{"compound": "Rh5Zn", "space_group": "C2/m", "method": "r2SCAN meta-GGA", "ρ × λ (worst axis) [×10⁻¹⁶ Ω m²]": 9.79}
{"compound": "Ca₂CrN₂", "space_group": "C2/m", "method": "r2SCAN meta-GGA", "ρ × λ (worst axis) [×10⁻¹⁶ Ω m²]": 180}
{"compound": "Zr₄Zn₃", "space_group": "P6/mmm", "method": "r2SCAN meta-GGA", "ρ × λ (worst axis) [×10⁻¹⁶ Ω m²]": 16.3}
{"compound": "U₂Mo₃Ge₄", "space_group": "P2₁/c", "method": "r2SCAN meta-GGA", "ρ × λ (worst axis) [×10⁻¹⁶ Ω m²]": 33.4, "current spin polarization [%]": -15}
{"compound": "Sc₂PtP", "space_group": "Amm2", "method": "r2SCAN meta-GGA", "ρ × λ (worst axis) [×10⁻¹⁶ Ω m²]": 31.1}
{"compound": "ScPd₁₂Bi₃", "space_group": "P4/mmm", "method": "r2SCAN meta-GGA", "ρ × λ (worst axis) [×10⁻¹⁶ Ω m²]": 50.1}
{"compound": "Y₄Rh", "space_group": "I4₁/amd", "method": "r2SCAN meta-GGA", "ρ × λ (worst axis) [×10⁻¹⁶ Ω m²]": 39.1, "current spin polarization [%]": 2}
{"compound": "Ag₄Zn₃In", "space_group": "Immm", "method": "r2SCAN meta-GGA", "ρ × λ (worst axis) [×10⁻¹⁶ Ω m²]": 16.0}
{"compound": "Pd4Ag7Au", "space_group": "P-1", "method": "r2SCAN meta-GGA", "ρ × λ (worst axis) [×10⁻¹⁶ Ω m²]": 14.9}
{"compound": "Hf4NS5", "space_group": "C2/m", "method": "r2SCAN meta-GGA", "ρ × λ (worst axis) [×10⁻¹⁶ Ω m²]": 133}
{"compound": "Cu7Au3Al4", "space_group": "C2/m", "method": "r2SCAN meta-GGA", "ρ × λ (worst axis) [×10⁻¹⁶ Ω m²]": 11.6}
{"compound": "Sc₄PS₄", "space_group": "I4/m", "method": "r2SCAN meta-GGA", "ρ × λ (worst axis) [×10⁻¹⁶ Ω m²]": 29.2}